Computed values

crystal; symmetry; functional; result
rhombohedral YScAs2; R-3m; DFT (r2SCAN); "ε2 at 3 eV excluding the intraband (Drude) term 11; ε2 at 5 eV excluding the intraband (Drude) term 8.2"
tetragonal Ca2Rh4PtSb3; P-4m2; DFT (r2SCAN); "ε2 at 0.5 eV excluding the intraband (Drude) term 53; ε2 at 0.75 eV excluding the intraband (Drude) term 39; ε2 at 1 eV excluding the intraband (Drude) term 25; ε2 at 1.25 eV excluding the intraband (Drude) term 26; ε2 at 1.5 eV excluding the intraband (Drude) term 25; ε2 at 2 eV excluding the intraband (Drude) term 14"
Ca2Pt6Ge; C2/m; DFT (r2SCAN); "ε2 at 0.5 eV excluding the intraband (Drude) term 47; ε2 at 0.75 eV excluding the intraband (Drude) term 53; ε2 at 1 eV excluding the intraband (Drude) term 44; ε2 at 1.25 eV excluding the intraband (Drude) term 40; ε2 at 1.5 eV excluding the intraband (Drude) term 37; ε2 at 2 eV excluding the intraband (Drude) term 21"
triclinic CuCoSe6; P-1; DFT (r2SCAN); "ε2 at 0.5 eV excluding the intraband (Drude) term 23; ε2 at 0.75 eV excluding the intraband (Drude) term 15; ε2 at 1 eV excluding the intraband (Drude) term 14; ε2 at 1.25 eV excluding the intraband (Drude) term 16; ε2 at 1.5 eV excluding the intraband (Drude) term 11; ε2 at 2 eV excluding the intraband (Drude) term 14"
Y2NiCu3Ga4; P-4m2; DFT (r2SCAN); "ε2 at 0.5 eV excluding the intraband (Drude) term 78; ε2 at 0.75 eV excluding the intraband (Drude) term 42; ε2 at 1 eV excluding the intraband (Drude) term 28; ε2 at 1.25 eV excluding the intraband (Drude) term 19; ε2 at 1.5 eV excluding the intraband (Drude) term 20; ε2 at 2 eV excluding the intraband (Drude) term 9.7"
cubic Ac4AlTe3; Pm-3m; r²SCAN+rVV10; "ε2 at 3 eV excluding the intraband (Drude) term 4.7; ε2 at 5 eV excluding the intraband (Drude) term 7.0"
tetragonal Ba2Ag2Au4Al; I4/mmm; DFT (r2SCAN); "ε2 at 3 eV excluding the intraband (Drude) term 7.0; ε2 at 5 eV excluding the intraband (Drude) term 4.7"
ZrPd6Pt2; C2/m; DFT (r2SCAN); "ε2 at 3 eV excluding the intraband (Drude) term 16; ε2 at 5 eV excluding the intraband (Drude) term 7.2"
hexagonal Ta4AlB10; P6/mmm; DFT (r2SCAN); "ε2 at 3 eV excluding the intraband (Drude) term 13; ε2 at 5 eV excluding the intraband (Drude) term 9.0"
hexagonal ZrMn3B2; P6/mmm; DFT (r2SCAN); "ε2 at 3 eV excluding the intraband (Drude) term 15; ε2 at 5 eV excluding the intraband (Drude) term 11"
hexagonal AgZn3; P-6m2; DFT (r2SCAN); "ε2 at 3 eV excluding the intraband (Drude) term 14; ε2 at 5 eV excluding the intraband (Drude) term 1.9"
rhombohedral Ca5In2; R-3m; DFT (r2SCAN); "ε2 at 0.5 eV excluding the intraband (Drude) term 25; ε2 at 0.75 eV excluding the intraband (Drude) term 28; ε2 at 1 eV excluding the intraband (Drude) term 27; ε2 at 1.25 eV excluding the intraband (Drude) term 27; ε2 at 1.5 eV excluding the intraband (Drude) term 20; ε2 at 2 eV excluding the intraband (Drude) term 14"